Calculated properties

EAM (force field) gives omega-Nb (P6/mmm) (+3% uniaxial strain along [1-100], other dimensions held) a total energy per atom referenced to zero strain of 9.830 meV per atom and a uniaxial stress (tension positive) of 5.552 GPa.

PET-MAD-S 1.6 (machine-learned potential) gives orthorhombic Mg2CdHgS2Se2 (Pmm2) (+3% (010) biaxial strain, out-of-plane dimension fixed) a total energy per atom referenced to zero strain of 16.45 meV per atom and an average in-plane stress (tensile positive) of 3.213 GPa.

r2SCAN+D3(BJ)-ATM+SOC predicts that PtSSe (C2/m) (+2.4% biaxial strain in the (100) plane, other dimensions held) has a total energy per atom referenced to zero strain of 15.69 meV per atom and an average in-plane stress (tensile positive) of 4.653 GPa.

r2SCAN+D3(BJ) gives 1T-HfS2 (P-3m1) (+3% shear deformation between [1-100] and [11-20]) a total energy per atom referenced to zero strain of 3.905 meV per atom and a shear stress τ of 1.866 GPa.

MS-B86bl gives KNbO3 (Amm2) (+1.6% biaxial strain in the (010) plane, other dimensions held) a total energy per atom referenced to zero strain of 5.364 meV per atom and an average in-plane stress (tensile positive) of 4.187 GPa.

TPSS predicts that B2Al4AsSb5 (P3m1) (+2.25% shear strain between [0001] and [1-100]) has a total energy per atom referenced to zero strain of 1.237 meV per atom and a shear stress τ of 0.696 GPa.

optB86b-vdW gives ZnO (F-43m) (-1.6% uniaxial strain along [110]) a total energy per atom referenced to zero strain of 1.110 meV per atom and a uniaxial stress (tension positive) of -1.753 GPa.

PET-MAD-S 1.6 (machine-learned potential) predicts that trigonal ScAl3N4 (P3m1) (+1% (0001) biaxial strain) has a total energy per atom referenced to zero strain of 2.416 meV per atom and an average in-plane stress (tensile positive) of 3.332 GPa.

rVV10 gives Mo2SSe2Te (Pm) (-1% biaxial strain in the (001) plane) a total energy per atom referenced to zero strain of 2.576 meV per atom and an average in-plane stress (tensile positive) of -1.902 GPa.

r²SCAN gives tetragonal Ba2BeN2 (I4/mmm) (uniaxially strained by +1.5% along [100]) a total energy per atom referenced to zero strain of 1.221 meV per atom and a uniaxial stress (tension positive) of 1.273 GPa.

r2SCAN+rVV10 predicts that orthorhombic Pb3O4 (Pbam) (uniaxially strained by +1.5% along [010]) has a total energy per atom referenced to zero strain of 1.160 meV per atom and a uniaxial stress (tension positive) of 1.447 GPa.

PBEsol gives cristobalite-type BAsO4 (I-4) (-2.4% biaxial strain in the (110) plane) a total energy per atom referenced to zero strain of 5.729 meV per atom and an average in-plane stress (tensile positive) of -2.976 GPa.